DFT results

formula & space group & functional & remark & bulk modulus divided by modulus of rigidity & P-wave velocity V$_P$ [km/s] & sound velocity v$_T$ (shear mode) [km/s] & mean sound velocity v$_m$ [km/s] & Debye temperature (Θ$_D$) [K] & minimum lattice contribution to the thermal conductivity [W m⁻¹ K⁻¹] \\
\hline
CaGaRhZn$_2$ & Imm2 & DFT-r2SCAN & metallic, and in good metals electrons carry most of the heat & 3.45 & 4.19 & 1.92 & 2.16 & 246 & 0.65 \\
Cu$_3$NiPt$_4$ & I4/mmm & DFT-r2SCAN & metallic, and in good metals electrons carry most of the heat & 3.05 & 4.45 & 2.12 & 2.39 & 299 & 0.86 \\
C$_{18}$H$_{36}$La$_2$O$_{18}$S$_6$ & P$\bar{1}$ & r2SCAN+rVV10 & - & 2.34 & 4.33 & 2.26 & 2.53 & 352 & 1.1 \\
YbRu2P2 & I4/mmm & DFT-r2SCAN & metallic, and in good metals electrons carry most of the heat & 1.44 & 5.45 & 3.27 & 3.62 & 431 & 1.1 \\
C$_3$TiZr$_2$ & P$\bar{3}$m1 & DFT-r2SCAN & metallic, and in good metals electrons carry most of the heat & 1.38 & 8.75 & 5.32 & 5.88 & 762 & 2.0 \\
Co$_5$Ga$_7$Sc & Imm2 & DFT-r2SCAN & metallic, and in good metals electrons carry most of the heat & 1.84 & 5.47 & 3.07 & 3.42 & 426 & 1.1 \\
CuLa$_4$Pd & P4/mcc & DFT-r2SCAN & metallic, and in good metals electrons carry most of the heat & 4.24 & 2.88 & 1.22 & 1.38 & 133 & 0.31 \\
CaCu$_2$O$_3$ & Cmmm & DFT-r2SCAN & - & 2.28 & 6.17 & 3.25 & 3.63 & 474 & 1.4 \\
SrY$_7$ & Fm$\bar{3}$m & DFT-r2SCAN & metallic, and in good metals electrons carry most of the heat & 1.55 & 3.92 & 2.31 & 2.56 & 231 & 0.44 \\
Al$_2$InN$_3$ & Cmc2$_1$ & DFT-r2SCAN & - & 1.80 & 8.12 & 4.59 & 5.10 & 666 & 1.9 \\
Hf$_4$ScTi & C2 & DFT-r2SCAN & metallic, and in good metals electrons carry most of the heat & 1.71 & 4.15 & 2.38 & 2.64 & 282 & 0.64 \\
BiC$_2$Nb$_4$S & P$\bar{6}$m2 & DFT-r2SCAN & metallic, and in good metals electrons carry most of the heat & 2.55 & 5.39 & 2.74 & 3.07 & 368 & 0.98 \\
Sr2Pt3GaAl4 & P-4m2 & DFT-r2SCAN & metallic, and in good metals electrons carry most of the heat & 3.66 & 4.09 & 1.83 & 2.06 & 226 & 0.59 \\
Sr2Ag5Ga3 & P-4m2 & DFT-r2SCAN & metallic, and in good metals electrons carry most of the heat & 2.84 & 3.59 & 1.76 & 1.97 & 209 & 0.50 \\
AsBi$_3$Ga$_4$ & P$\bar{4}$3m & r2SCAN+rVV10 & metallic, and in good metals electrons carry most of the heat & 1.80 & 3.53 & 1.99 & 2.22 & 215 & 0.44 \\
F$_4$MgPd & Cmmm & DFT-r2SCAN & - & 3.21 & 5.65 & 2.65 & 2.98 & 383 & 1.1 \\
CoNiZr$_6$ & Amm2 & DFT-r2SCAN & metallic, and in good metals electrons carry most of the heat & 2.83 & 4.77 & 2.33 & 2.62 & 289 & 0.72 \\
Sc3Mn2PtGe3 & Amm2 & DFT-r2SCAN & metallic, and in good metals electrons carry most of the heat & 1.57 & 5.32 & 3.12 & 3.46 & 399 & 0.97 \\
AlNiPt$_4$ & Cmmm & DFT-r2SCAN & metallic, and in good metals electrons carry most of the heat & 2.68 & 4.59 & 2.29 & 2.57 & 317 & 0.87 \\
Au$_6$GaZn$_8$ & R$\bar{3}$ & DFT-r2SCAN & metallic, and in good metals electrons carry most of the heat & 3.85 & 3.61 & 1.59 & 1.79 & 206 & 0.57 \\
Bi2Cu3O8 & P21/c & DFT-r2SCAN & metallic, and in good metals electrons carry most of the heat & 2.20 & 4.26 & 2.27 & 2.53 & 324 & 0.90 \\
Rb5PuO6 & C2/m & DFT-r2SCAN & - & 1.99 & 3.39 & 1.86 & 2.07 & 226 & 0.53 \\
AsCuF$_6$ & Fm$\bar{3}$m & DFT-r2SCAN & - & 3.96 & 4.63 & 2.01 & 2.27 & 276 & 0.80 \\
Cu2NiSnSe4 & C2 & DFT-r2SCAN & - & 2.66 & 4.06 & 2.03 & 2.28 & 241 & 0.57 \\